Ga2Te3 [Imm2]
functional: r2SCAN+rVV10
elastic constant (C44): 24.3 GPa
elastic constant (C55): 23.7 GPa
elastic constant (C66): 9.2 GPa